[HSE06 hybrid DFT] zincblende indium phosphide (F-43m, cubic), H interstitial (H_i), q = +1: d_NN(H–P) = 1.41 angstrom, d_NN(H–In) = 2.16 angstrom, H–In distance (2nd to 4th nearest In atoms) = 3.19 angstrom
[DFT (PBEsol)] zincblende gallium phosphide (F-43m, cubic), H interstitial (H_i), q = -1: 4th to 6th shortest H–P interatomic distance = 2.81 angstrom, k_stretch(H–P) for the 4th–6th nearest P = 0.7 eV/Å²